Simulation summary

formula, space group, theory, remark, bulk modulus K [GPa]
tetragonal Ca₂PtSe, P4/mmm, PET-MAD-S 1.6+D3(BJ) (machine-learned potential), -, 51
Zn5SSe2Te2, R3m, Stillinger-Weber (force field), -, 87
tetragonal ordered InP₀.₂₅As₀.₇₅, P-4m2, PET-OMAD-S (machine-learned potential), -, 56
orthorhombic cadmium diarsenide (CdAs₂), Pna2₁, PET-OMAD-S (machine-learned potential), -, 47
tetragonal ordered Ca₀.₂₅Sr₀.₇₅S, P4/mmm, GGA-PBEsol, -, 55
monoclinic AgAuW₁₀, C2/m, EAM (force field), -, 267
tetragonal CaGeO, P4/nmm, GGA-PBEsol, -, 66
Mg2Hg4Te5Se, Cm, GGA-PBEsol, -, 41
α-zirconium monosilicide, -, PET-OMAD-S (machine-learned potential), -, 133
orthorhombic ordered Hf₀.₅Ti₀.₅B₂, Pmmm, SevenNet-l3i5 (machine-learned potential), -, 254
Cd2Pb2SnS5, R3m, r2SCAN meta-GGA, -, 67
cubic Cu₆Se₈SnW, F-43m, PET-MAD-S 1.6 (machine-learned potential), -, 52
Sc2CuAgSe4, Cm, PET-OMat-S+D3(BJ) (machine-learned potential), -, 58
ScRhTe, F-43m, PET-OMAD-S (machine-learned potential), -, 105
tetragonal AlGa₂N₄Sc, I-4, GGA-PBEsol, -, 177
cubic ordered NiAl₁.₅In₀.₅, Pn-3m, HSE06 hybrid DFT, -, 112
monoclinic CdHg₃STe₄Zn, Cm, GGA-PBEsol, -, 46
ZrPtCu2, P4/mmm, SevenNet-l3i5 (machine-learned potential), -, 124
rhombohedral Cs₃F₃O₃Te, R3, SevenNet-l3i5 (machine-learned potential), -, 28
tetragonal HfNi₄, I4/m, GGA-PBEsol, -, 200
orthorhombic CrO₈Sn₂Ti, Immm, GGA-PBEsol, -, 215
cubic Ga₂Mg, Fd-3m, PET-OMAD-S (machine-learned potential), -, 51
cubic AgCa₂Cd, Fm-3m, HSE06 hybrid DFT, -, 33
orthorhombic Ga₂TaZr₃, Fmm2, MACE-MPA-0 (machine-learned potential), -, 107
trigonal AlIn₅P₆, P3m1, GFN1-xTB (tight binding), -, 68
cubic CaInPbSc, F-43m, HSE06 hybrid DFT, -, 49
tetragonal CaCuNiSi₂, I-4m2, HSE06 hybrid DFT, -, 105
monoclinic S₄Se₂Ti₃, C2/m, HSE06+D3(BJ), -, 49
trigonal Cl₆KMgSb, P312, PET-MAD-S 1.6 (machine-learned potential), -, 17
orthorhombic K₂Mg₃P₄Sn, C222, GGA-PBEsol, -, 25
KAgAlF6, C2, SevenNet-l3i5 (machine-learned potential), doubtful, 31
AgCuAl2Se4, I-42m, PET-OMAD-S (machine-learned potential), -, 65